compound & system & theory & remark & result \\
\hline
amorphous Al$_{2}$O$_{3}$ surface with OH at an areal density of 7.2 nm⁻² & F atom (in HF, which has no bond to the surface; bonded to H; donating an H bond to O) of reacted SF4 (split into F2OS (with O from the slab, with no bond to the surface), HF (with H from the slab, with no bond to the surface) and F (on Al)), surface coverage 0.90 nm⁻² & r2SCAN ΔSCF on r2SCAN+rVV10 geometries & not checked against measurements; one small patch, and a learned potential made the glass; the surface is metastable, as it has a lower form; other products may be lower & core-level F 1s binding-energy shift relative to F bonded to S in gaseous SF$_{4}$, a mean over 4 such atoms -3.24 eV; F 1s initial-state CLS relative to the F bonded to S in the free SF$_{4}$ molecule, mean of 4 such atoms -2.88 eV; final-state relaxation contribution to the F 1s core-level binding-energy shift vs. gaseous SF$_{4}$ (F bonded to S, mean over 4 such atoms) -0.36 eV \\
amorphous indium zinc oxide with an atomic In:Zn ratio of 1:2 & O atom (bonded to 1 In and 3 Zn; 2.98 Å from the defect) at an O vacancy holding one H (charge -1; as H on metal; the missing O was bonded to 2 In and 2 Zn; nearest metals In at 1.9 Å, Zn at 2.1 Å, Zn at 2.1 Å, In at 2.2 Å and Zn at 3.5 Å) & r2SCAN & such values missed their lab check; a learned potential made the glass; it may ionize in a larger cell; metals trap two of the electrons, and in HSE06 such forms are almost never as stable as charge +1; the sign means little, as η is near 1 & C_Q(¹⁷O) -1.69 MHz; EFG asymmetry parameter η 0.91 \\